Simulation summary

[rev-vdW-DF2] clean Rh(111), band of the in-plane vibration of H bonded to three Rh (the higher in wavenumber of 2 such; one mode per cell) at the reacting site before the step Et* + H* → C2H6 (earlier: C2H6 dissociates at a bond to H), cell area 1.0 nm² (remark: not checked against measurements): infrared intensity (per cell, field normal to the surface) = 0.0 km/mol
[PBEsol on r2SCAN geometries] Mo3Si (Pm-3n), Y_{Mo} center (remark: not checked against measurements): solution energy (against bulk Y and bulk Mo) = 1.59 eV
[PBEsol on r2SCAN geometries] initially clean Al(111) surface with F at a coverage of 3.6 × 10¹⁴ cm⁻², recoil ejection of AlF from the surface, kick along the outward surface normal applied to AlF as a unit, 3 Al-Al and 2 Al-F surface bonds, Al 1.57 Å beneath the topmost atom, 0.83 nm² supercell, T = 0 K (remark: the same calculation in r2SCAN missed its lab check on differences between elements' cohesive energies): frozen-atom removal energy (to take neutral AlF far away with every atom frozen) = 3.60 eV
[LDA] rock-salt CaO with 2 Be for Ca in 16 formula units, one quasi-random cell, stress-free, space group P-1 (remark: not checked against measurements): computed band gap = 3.82 eV
[TASK] O vacancy with added 2 H near the interface of SiO2 on Si0.5Ge0.5(001) strained to Si, at a depth of 0.3 Å in the Si0.5Ge0.5 from interface 1 (remark: one site in one model; one charge is only metastable; the same calculation in HSE06 missed its lab check): transition level above valence band of Si0.5Ge0.5 (+2/+1) = -0.27 eV, transition level above valence band of Si0.5Ge0.5 (+2/0) = -1.66 eV, transition level above valence band of Si0.5Ge0.5 (+1/0) = -3.05 eV
[r2SCAN+rVV10] substrate-free Hf0.5Zr0.5O2 film with a thickness of 6 cation layers, cut parallel to the (100) plane of the polar Pca21 crystal, polar axis [001], Hf planes alternating with Zr planes, O → 2 Cl substitution at a coverage of 1 per 26 Å² on each surface (remark: not checked against measurements): change from the bulk in the spacing between cation layers 1 and 2 (counted from the polarization's positive face) = -5.4 %, change from the bulk in the spacing between cation layers 2 and 3 (counted from the polarization's positive face) = -0.7 %, change from the bulk in the spacing between cation layers 3 and 4 (counted from the polarization's positive face) = -0.3 %, change from the bulk in the spacing between cation layers 4 and 5 (counted from the polarization's positive face) = -0.7 %, change from the bulk in the spacing between cation layers 5 and 6 (counted from the polarization's positive face) = -4.8 %
[LAK on r2SCAN geometries] amorphous Ga-Zn oxide (Ga:Zn = 1:1), O atom (bonded to 3 Ga and 1 Zn; 3.48 Å from the defect) at interstitial H (charge -1; as a hydroxyl; nearest metals Ga at 2.5 Å, Ga at 2.6 Å, Zn at 2.6 Å, Zn at 2.9 Å and Zn at 3.4 Å) (remark: such values missed their lab check; a learned potential made the glass; metals trap two of the electrons; includes a lasting rearrangement of the glass; the sign means little, as η is near 1): quadrupole coupling C_Q of ¹⁷O = -3.34 MHz
[PBEsol on r2SCAN geometries] ZrSi2 (Cmcm), Re migration by the vacancy mechanism, on Zr's site, paired with a vacancy of Zr, axes c < a < b (remark: not checked against measurements; an upper bound; activation energies built on it missed their lab check): migration barrier (along [100]) = 4.26 eV, upper bound on the migration barrier (within the (010) plane) = 4.63 eV, top of the highest hop in which the guest moves (above the lowest guest-vacancy pair) = 3.70 eV
[finite-field PBEsol] α-cristobalite SiO2(101) with 4.9 single silanols per nm², those unreacted O-H bonds that were held in place (2 per cell) around the step Ge-O-H* + HfCl4 → Ge-O-HfCl3* + HCl (earlier: GeCl4 binds at O-H and loses Cl as HCl, then H2O replaces the grafted group's Cl with OH, releasing HCl (three times)), 1.6 nm² cell (remark: not checked against measurements; each bond is taken as a local mode): summed infrared intensity of their stretches (before the step, field normal to the surface) = 22 km/mol
[rev-vdW-DF2] Ti(CH3)Cl* → TiCl* + CH3* on Al3Ti(110) with Al termination and an Al(CH3) precoverage of 5.7 per nm², surface cell area 1.4 nm² (remark: this method puts whole depositions too far uphill; the layer rearranges into a lower form than its reference; the layer has a lower arrangement that the search missed; the search may have missed a lower arrangement of the layer): reaction energy (each species adsorbed separately) = -0.10 eV
[r2SCAN+rVV10] clean Ni(111), N atom (in NH2; bonded to 2 H, and to 2 Ni of the surface; one of 2 alike) of the adsorbed product of the step N2H4 → NH2* + NH2* (N2H4 dissociates at its N-N bond), adsorption density 1.20 nm⁻² (remark: the product may have lower forms): bond length N-H = 1.02 Å, bond length N-Ni (to the surface) = 1.93 Å, height above the adsorbate-free surface's top heavy atom = 1.6 Å
[harmonic transition-state theory on RPBE//rev-vdW-DF2] decomposition of surface-bound HCOOH to surface-bound CHOH and O on Ru(0001) with 2.9 coadsorbed PF3 per nm², surface cell area 1.02 nm² (remark: an adsorbed state may be short-lived): log10 of the backward rate constant in s⁻¹ (300 °C, per site at unit coverages) = 4.2
[HSE06 + one-dimensional multiphonon theory] zinc-blende CdTe (F-43m), Ru_{Cd} center, total magnetization (μB): 4 for q = 0, 3 for q = -1 (remark: depends on where the coupling is taken; such values missed their lab check badly, and real capture can be far faster): direct multiphonon capture cross-section at 300 K (electron capture at charge 0) = 3.8e-20 cm², direct multiphonon capture cross-section at 150 K (electron capture at charge 0) = 4.6e-21 cm², direct multiphonon capture cross-section at 450 K (electron capture at charge 0) = 8.8e-20 cm², direct multiphonon capture coefficient at 300 K (electron capture at charge 0) = 1.4e-12 cm³/s, activation energy of the capture cross-section near 300 K (electron capture at charge 0) = 0.06 eV
[r²SCAN] non-crystalline In–Ga–Zn oxide with [In]:[Ga]:[Zn] = 2:1:2, O atom (bonded to 2 In and 2 Zn; 3.44 Å from the defect) at an O vacancy (charge 0; the missing O was bonded to 2 Ga and 1 Zn; nearest metals Ga at 1.3 Å, Zn at 1.9 Å, Ga at 2.7 Å, Zn at 2.8 Å and In at 3.4 Å) (remark: such values missed their lab check; a learned potential made the glass; includes a lasting rearrangement of the glass): quadrupole coupling C_Q of ¹⁷O = -2.39 MHz, field-gradient asymmetry η = 0.68
[LAK on r2SCAN geometries] amorphous gallium-zinc oxide (5:1 Ga:Zn), O atom (bonded to 2 Ga and 1 Zn at 1.86 to 1.94 Å), quenched sample no. 3, free of defects (remark: such values missed their lab check; a learned potential made the glass): quadrupole coupling C_Q of ¹⁷O = 4.00 MHz
[TASK] Zn on Al's site near the interface of amorphous Al2O3 on amorphous InGa3Zn2O8, 4.8 Å into the amorphous Al2O3 from interface 2, at a site bonded to 5 O (remark: one site in one model; shallow levels aren't counted; a stable charge may be missing): stable charge across the gap of amorphous InGa3Zn2O8 = -1 e
[LAK on r2SCAN geometries] amorphous Ga-Zn oxide (Ga:Zn = 1:2), O atom (neighbours Ga at 1.81 Å (which has 4 O), Zn at 1.90 Å (4 O), Zn at 1.93 Å (4 O); 3.19 Å from the defect) at an O vacancy holding one H (charge 0; as H on metal; the missing O was bonded to 2 Ga and 1 Zn; nearest metals Ga at 1.7 Å, Ga at 2.0 Å, Zn at 2.1 Å, Zn at 2.5 Å and Zn at 3.4 Å) (remark: not checked against measurements; a learned potential made the glass; this form is never the stable one in HSE06): isotropic ¹⁷O hyperfine coupling = -71.1 MHz, principal ¹⁷O hyperfine value (smallest in size) = -62.3 MHz, principal ¹⁷O hyperfine value (middle in size) = -62.5 MHz, principal ¹⁷O hyperfine value (largest in size) = -88.3 MHz
[TASK on r2SCAN geometries] C-substituted InSb (F-43m, 6.25% C occupancy on the Sb site, 9.0×10²⁰ cm⁻³), neutral dopants in a periodic supercell, lattice constants fixed at the undoped r2SCAN+rVV10 values, without SOC (remark: not checked against measurements): Fermi level below the valence band edge = 0.281 eV, Fermi level below the conduction band edge = 0.326 eV
[PBEsol on HSE06 geometries] monoclinic HfO2 (P21/c), Si_{Hf}–Zr_{Hf} center, charge +1, spin 1/2, about C1 symmetry, nucleus: O with 3 Hf at 2.04 to 2.14 Å, 2.7 Å from the atom with the most spin: isotropic ¹⁷O hyperfine coupling a = -4.74 MHz, axial ¹⁷O hyperfine coupling b (A∥ = a + 2b) = -7.69 MHz, quadrupole coupling eQVzz/h of ¹⁷O = 0.42 MHz, net spin on the atom (in its Voronoi cell) = 0.049 electrons
[r²SCAN] hexagonal ZnO (P63mc) in which Ti substitutes for 1.39% of the Zn (dopant concentration 5.9×10²⁰ cm⁻³), periodic dopants in the neutral charge state, lattice vectors of the r2SCAN-relaxed undoped host, spin-orbit effects omitted (remark: not checked against measurements): number of free electrons per dopant = 2
[ωB97X-D3(BJ)] the gas-phase protolysis Rh(EtCp)(chd) + PH3 → Rh(PH2)(chd) + EtCpH, EtCpH: 1-ethylcyclopentadiene, chd: 1,3-cyclohexadiene: reaction entropy at 298 K and 1 bar = 53.9 J/(mol K), zero-point contribution to the reaction enthalpy = 4.1 kJ/mol
[r2SCAN+rVV10] HfS2 (P-3m1) with 2.08% of the S sites occupied by As (6.2×10²⁰ cm⁻³), layered bulk crystal, periodically repeated neutral dopants, lattice parameters fixed at the undoped r2SCAN+rVV10 values (remark: not checked against measurements): mean linear lattice strain if the cell were freed = -0.010 %, lattice strain along c if the cell were freed = -0.385 %, lattice strain perpendicular to c if the cell were freed = 0.177 %, linear lattice strain per dopant density = -0.17 Å³, computed change in the band gap from the dopants' lattice strain alone = -0.005 eV
[HSE06 band edges on the r2SCAN+rVV10 line-up] a shorted capacitor of wurtzite Al0.86B0.14N (0001) between Pt(111) electrodes, 8 cation planes thick, ordered alloy with zigzag chains of the rarer cation, fcc Pt strained to fit the film, abrupt single-domain model (remark: this method missed its lab check; an electrode reconstructed): electron barrier (interface that the polarization points away from) = 3.96 eV, electron barrier (interface that the polarization points toward) = 3.91 eV, hole barrier (interface that the polarization points away from) = 1.95 eV, hole barrier (interface that the polarization points toward) = 1.99 eV
[r2SCAN+rVV10] Al-doped m-ZrO2 (P21/c), 12.5 cat% Al, with 3.12% compensating O vacancies, coherent with the (111) plane of the polar phase at +2% biaxial strain, in its own most stable orientation, one SQS supercell (Zr28Al4O62): mean Bader charge of Al = 2.59 e, mean Bader charge of Zr = 2.67 e, mean Bader charge of O = -1.37 e
[PBEsol ΔSCF on HSE06 geometries] pseudomorphic Al0.25Ga0.75N on GaN(0001), Ga atom (bonded to 3 N at 1.97 to 2.10 Å and 1 Ga at 2.67 Å; 1.8 Å from the defect's centre; 6.4 Å into the GaN from the interface at the Ga face (0001) of GaN) at an N vacancy (charge -1; 6.2 Å into the GaN from the interface at the N face (000-1) of GaN) in a stack (remark: atoms' shifts narrowly missed their lab check; one small model of the interface; the alloy is an ordered stand-in): core-level Ga 2p binding-energy shift (relative to the same atom without the defect) = -0.78 eV, initial-state part of the Ga 2p shift (relative to the same atom without the defect) = -0.24 eV, final-state (screening) part of the Ga 2p shift (relative to the same atom without the defect) = -0.54 eV
[r2SCAN+rVV10 on rescaled r2SCAN geometries] MoSi2 (I4/mmm), F_{i} center, another low-energy site, F with 1 Si and 2 Mo neighbors, 1.07 Å from the nearest ideal Si lattice position (remark: not checked against measurements): relative energy (above r2SCAN's most stable site, which has F next to 1 Si and 1 Mo; without zero-point energy) = 0.10 eV
[r2SCAN+rVV10] 3-atom Nb nucleus on an Ir(111) substrate, lowest-energy isomer identified, without surface reaction (remark: this method missed its lab check): binding energy per atom against isolated adatoms (positive if bound) = -0.36 eV, energy to detach one atom as an isolated adatom = -0.53 eV, energy per atom relative to the bulk metal = 0.03 eV, binding energy per atom against free atoms (positive if bound) = 6.73 eV
[r²SCAN] amorphous Ga-Zn oxide (Ga:Zn = 2:1), Zn atom (bonded to 4 O; to 3 O without the defect; 3.80 Å from the defect) at interstitial H (charge -1; as a hydroxyl; nearest metals Ga at 2.4 Å, Ga at 2.4 Å, Ga at 2.7 Å, Zn at 2.8 Å and Ga at 3.1 Å) (remark: not checked against measurements; a learned potential made the glass; metals trap two of the electrons; includes a lasting rearrangement of the glass; without the cell's charged background, about 0.2 eV higher per unit of positive charge; with the core hole its sign may differ): initial-state Zn 1s binding-energy shift (relative to its element's mean in the defect-free film) = 0.22 eV, initial-state Zn 1s binding-energy shift (relative to the same atom without the defect) = -0.12 eV
[HSE] F occupying the oxygen site in amorphous 1:3:2 In-Ga-Zn oxide, relative to half a molecule each of F2 and O2, electron chemical potential at the CBM, O site with original nearest neighbours Ga at 1.84, 1.85 Å and Zn at 1.99 Å (remark: a learned potential made the glass; not checked against measurements; one site in one model; it settled at another place or with other bonds): formation energy (charge +1) = -0.38 eV
[RPBE] AlAs (F-43m), under equibiaxial tensile strain in the (110) plane, relaxed along the normal: mean in-plane true stress (at 12% biaxial strain) = 10.7 GPa, mean in-plane true stress (at 14% biaxial strain) = 11.3 GPa, mean in-plane true stress (at 16% biaxial strain) = 11.5 GPa, mean in-plane true stress (at 18% biaxial strain) = 11.5 GPa, mean in-plane true stress (at 20% biaxial strain) = 11.2 GPa
[rev-vdW-DF2] a 2-atom W cluster on bare InP(110), lowest form found, including any reaction with the surface (remark: the same calculation in r2SCAN+rVV10 missed its lab check; an atom lies within the surface; the lowest form lies wholly beneath the top layer; it reacts with the surface, and a lower structure may well be missing): binding energy per atom against isolated adatoms (positive if bound) = 0.46 eV, energy per atom relative to the bulk metal = 1.96 eV
[r2SCAN+rVV10] AlN(10-10) surface with each top-layer Al capped by one NH2 and each top-layer N by one H, band of the Si-N stretch of NH bonded to Al and Si (mixed with the skeletal bend at Si bonded to three C and N; one mode per cell) at the reacting site after the step N-H* + SiMe3(NMe2) → N-SiMe3* + HNMe2, cell area 0.9 nm² (remark: not checked against measurements; the product may have lower forms): infrared intensity (per cell, field normal to the surface) = 88 km/mol